Computed values

| Formula | Symmetry | Case | Functional | Remark | Result |
|---|---|---|---|---|---|
| Zn on Hf's site near the interface of amorphous HfO2 on amorphous InGaZnO4 | - | 0.5 Å into the amorphous HfO2 from interface 2, at a site bonded to 8 O | HISS | one site in one model; includes a wider rearrangement of the stack; involves a charge at which the stack's own anions bond to each other; not converged with the cell's size; the same calculation in HSE06 missed its lab check | effective correlation energy U_eff at charge state +1 -0.54 eV; effective correlation energy U_eff at charge state 0 0.82 eV |
| V_O near the SiO2/4H-SiC(1-100) interface | - | a-SiO2 side, 0.4 Å from interface 1, site with 2 Si nearest neighbors | HSE | one site in one model; its rebonding leaves an atom further out short of a bond; involves a charge that breaks a bond of the interface's own | integrated spin density in charge state -1 1 μ_B; shortest Si···Si separation across the vacancy, charge state -1 3.87 Å; largest Hirshfeld atomic magnetic moment, on Si, in charge state -1 0.57 μ_B |
| gas-phase reaction CuCp(NCMe) → CuCp + MeCN | - | NCMe: acetonitrile | a collision-limit estimate on CCSD(T)//PBE0-D3(BJ) | not checked against measurements | log10(k∞,max/s⁻¹) at 200 °C -0.7; log10(k∞,max/s⁻¹) at 300 °C 2.4; log10(k∞,max/s⁻¹) at 400 °C 4.6 |
| amorphous InGaZnO_x (In/Ga/Zn molar ratio 5/1/6) | - | O atom (bonded to 2 In and 2 Zn; 2.30 Å from the defect) at an O vacancy with one H 2.5 Å away (charge -1; as H on metal; the missing O was bonded to 2 In and 2 Zn; the metals nearest to the vacant site are In at 1.6 Å, In at 1.9 Å, In at 2.5 Å, Zn at 2.5 Å and Zn at 2.8 Å) | r²SCAN | such values missed their lab check; a learned potential made the glass; it may ionize in a larger cell; metals trap two of the electrons, and in HSE06 such forms are almost never as stable as charge +1; includes a lasting rearrangement of the glass | ¹⁷O quadrupole coupling C_Q (eQV_zz/h) 3.19 MHz; quadrupole asymmetry parameter η 0.50 |
| GaAs | F-43m | ordered alloy with Ge on 1 of 8 Ga sites, neutral Ga7GeAs8 cell of symmetry F-43m, in shear on (111) along [11-2], other stresses relaxed | r²SCAN | on a k-mesh that may miss the band edges | calculated bandgap E_g under 17.5% shear deformation (lowest empty minus highest filled level, zero when the guest atom adds free electrons or holes) 0.00 eV; calculated bandgap E_g under 21% shear deformation (lowest empty minus highest filled level, zero when the guest atom adds free electrons or holes) 0.00 eV; calculated bandgap E_g under 24.5% shear deformation (lowest empty minus highest filled level, zero when the guest atom adds free electrons or holes) 0.00 eV; calculated bandgap E_g under 28% shear deformation (lowest empty minus highest filled level, zero when the guest atom adds free electrons or holes) 0.00 eV; calculated bandgap E_g under 31.5% shear deformation (lowest empty minus highest filled level, zero when the guest atom adds free electrons or holes) 0.00 eV; calculated bandgap E_g under 35% shear deformation (lowest empty minus highest filled level, zero when the guest atom adds free electrons or holes) 0.00 eV |
| amorphous InGaZnO_x (In/Ga/Zn molar ratio 1/3/6) | - | Ga atom (with a share of the trapped electrons; neighbours O at 1.87, 1.99, 2.00 and 2.07 Å; nearest metal Ga at 2.47 Å; 2.6 Å from the defect) at interstitial H (charge -1; as a hydroxyl; nearest metals Zn at 2.4 Å, In at 2.6 Å, Ga at 2.6 Å, Ga at 2.6 Å and Zn at 2.7 Å) | HSE06 ΔSCF on r2SCAN geometries | not checked against measurements; a learned potential made the glass; metals trap two of the electrons, and in HSE06 such forms are almost never as stable as charge +1; without the cell's charged background, about 0.2 eV higher per unit of positive charge | E_B(Ga 2p) − ⟨E_B(Ga 2p, defect-free film)⟩ -0.41 eV |
| gaseous Si(NMe2)3 | - | name: tris(dimethylamido)silicon | binary-encounter-Bethe (BEB) theory on Hartree-Fock orbitals with an ωB97M-V threshold | this method missed its lab check | σ_max (total electron-impact ionization) 26.3 Å² |
| amorphous In-Ga-Zn oxide (In:Ga:Zn = 2:1:3) | - | Zn atom (with a share of the trapped electrons; neighbours O at 1.95 and 2.04 Å; H at 1.74 Å; nearest metal In at 2.57 Å; 1.15 Å from the defect) at an O vacancy holding one H (charge -1; as H on metal; the missing O was bonded to 1 In and 2 Zn; nearest metals Zn at 1.2 Å, In at 1.8 Å, Zn at 2.0 Å, Zn at 3.2 Å and Zn at 3.3 Å) | r2SCAN ΔSCF | not checked against measurements; a learned potential made the glass; it may ionize in a larger cell; metals trap two of the electrons, and in HSE06 such forms are almost never as stable as charge +1; without the cell's charged background, about 0.2 eV higher per unit of positive charge | E_B(Zn 2p) − ⟨E_B(Zn 2p, defect-free film)⟩ 0.15 eV |
| ZrB2 | P6/mmm | Re migration by the vacancy mechanism, on Zr's site, paired with a vacancy of Zr | r²SCAN | - | Bader charge of Re in the lowest-energy configuration 0.48 e; m_Re, lowest-energy state 0 μ_B; defect relaxation volume in the ground state -11.1 Å^3; nearest rhenium-boron separation in the lowest-energy state 2.51 Å; nearest rhenium-zirconium separation in the lowest-energy state 3.15 Å |
| a-In2O3 | - | O atom (bonded to 3 In; 3.86 Å from the defect) at an O vacancy with one H 3.3 Å away (charge -1; as H on metal; the missing O was bonded to 3 In; the metals nearest to the vacant site are In at 1.4 Å, In at 1.9 Å, In at 2.3 Å, In at 3.1 Å and In at 3.8 Å) | LAK on r2SCAN geometries | such values missed their lab check; a learned potential made the glass; metals trap two of the electrons, and in HSE06 such forms are almost never as stable as charge +1 | ¹⁷O quadrupole coupling C_Q (eQV_zz/h) 3.62 MHz |
| CuI | F-43m | fully relaxed (111)[1-10] shear deformation | HSE06 on r2SCAN geometries | on a coarse k-mesh that may miss the band edges | energy gap E_g at the strain of maximum r2SCAN stress 2.46 eV |
| a Si dangling bond (backed by two Si and one Ge) near the interface of SiO2 on Si0.5Ge0.5(001) strained to Si | - | 0.8 Å into the Si0.5Ge0.5 from interface 2, total charge 0, reaction: Si-H + H′2 → Si-H′ + HH′ | r2SCAN+rVV10 + transition-state theory with a kT/h prefactor | one path at one site in one model; the same calculation in HSE06 missed its lab check | log10 of the forward rate constant (s⁻¹) from the ZPE-corrected barrier at 125 °C -16.2; log10 of the forward rate constant (s⁻¹) from the ZPE-corrected barrier at 400 °C -4.1; log10 k_−1 (k_−1 in s⁻¹, reverse step, ZPE-corrected) at 125 °C -11.1; log10 k_−1 (k_−1 in s⁻¹, reverse step, ZPE-corrected) at 400 °C -1.0 |
| BN | P6_3mc | wurtzite-type, sheared along [1-100] on (0001) with the remaining stresses relaxed to zero | r²SCAN | on a k-mesh that may miss the band edges | calculated band gap at 17.5% shear strain 4.70 eV; calculated band gap at 21% shear strain 4.24 eV; calculated band gap at 24.5% shear strain 3.79 eV |
| amorphous In-Ga mixed oxide with a molar In-to-Ga ratio of 1:5 | - | H atom (neighbours Ga at 1.58 Å (which has 3 O), In at 2.16 Å (4 O); nearest O at 2.46 and 2.58 Å) at an O vacancy with one H 3.0 Å away (charge 0; as H on metal; the missing O was bonded to 3 Ga; the metals nearest to the vacant site are Ga at 1.6 Å, Ga at 1.8 Å, Ga at 2.2 Å, Ga at 3.5 Å and Ga at 3.5 Å) | HSE06 on r2SCAN geometries | a learned potential made the glass; this form is never the stable one in HSE06 | N_s↑ − N_s↓ in the atom's PAW sphere 0.001 electrons |
| Ge dangling bond (backed by two Si and one Ge) with B in place of the Ge near the interface of SiO2 on relaxed Si0.25Ge0.75(001) | - | z = 1.4 Å into Si0.25Ge0.75, with z = 0 at interface 1 | HSE | one site in one model; not checked against measurements | passivation reaction energy (negative if exothermic) exchanging atoms with α-rhombohedral B and Ge (Fermi level at mid-gap of Si0.25Ge0.75) 0.58 eV |
| beta-Ga2O3 | - | pair made of O-site C and Ga-site Ge, net charge 0, O and Ga sites with coordination numbers 3 and 4 respectively, defect symmetry C1 | RPBE at r2SCAN's lattice | - | C–Ge bond length at the defect 1.831 Å |